Calculated properties

Ni3Au2Ga2 [R-3m] was studied in PBEsol (remark: without LO-TO splitting), where its highest Γ-point phonon frequency equals 261 cm-1.